Pt3Sn2 (Cmcm) (compare: mixture) was studied in RPBE against the same mixture relaxed again, where its energy in RPBE above the mixture of its competing phases equals 27 meV per atom.

Within RPBE against the same mixture relaxed again, trigonal Au12 C25 V36 (#157) (compare: mixture) is found to have an energy in RPBE above the mixture of its competing phases of -2 meV per atom.

rhombohedral Ge3 Th1 Y3 (#161) (compare: mixture) was studied in RPBE against the same mixture relaxed again, where its energy in RPBE above the mixture of its competing phases equals 36 meV per atom.

Within RPBE against the same mixture relaxed again, orthorhombic Au3 Cu1 Ta8 (#47) (compare: mixture) is found to have an energy in RPBE above the mixture of its competing phases of 30 meV per atom.